Computed values

Within rSCAN, CaRu<sub>2</sub>BSnSi in P4mm (remark: doubtful: it includes the strain energy of another functional's geometry) is found to have a mixing energy relative to CaRu<sub>2</sub>BSi<sub>2</sub> and CaRu<sub>2</sub>BSn<sub>2</sub> in the P4/mmm structure of -29.44 meV atom⁻¹.